Computed values

When interstitial O near the interface of Si2N2O on Si(001) (1.8 Å into the Si from interface 2, bonded to 2 Si at charge 0, bonded to 2 Si at charge -2) is calculated with TASK (remark: one site in one model; the same calculation in HSE06 missed its lab check), the effective correlation energy U (charge -1) is -3.06 eV.
When C on Si's site near the interface of nitrided SiO2 on the polar faces of 4H-SiC (3.2 Å into the 4H-SiC from interface 1, the Si face, (0001), of 4H-SiC against nitrided SiO2, at a site bonded to 4 C) is calculated with r2SCAN (remark: one site in one model; the same calculation in HSE06 missed its lab check), the effective correlation energy U (charge 0) is 1.80 eV.
When arsenic vacancy near the Al$_2$O$_3$/In$_{0.5}$Ga$_{0.5}$As(110) interface (distance into In$_{0.5}$Ga$_{0.5}$As from interface 1 of 5.0 Å, interface 1 being the upper (110) face of In$_{0.5}$Ga$_{0.5}$As against Al$_2$O$_3$, neighbours 2 Ga + 2 In) is calculated with HSE06 (remark: one site in one model; includes a wider rearrangement of the stack; not converged with the cell's size; this method missed its lab check), the effective correlation energy U (charge -1) is 0.80 eV and the effective correlation energy U (charge -2) is -0.21 eV.
We ran HSE06 on missing N atom near the interface of amorphous Al$_2$O$_3$ with amorphous Si$_3$N$_4$ (site in the amorphous Si$_3$N$_4$ film, 4.1 Å off interface 2, CN = 2 (Si)) (remark: one site in one model; its rebonding leaves an atom further out short of a bond; this method missed its lab check) and found that its effective correlation energy U (charge +1) is 2.89 eV.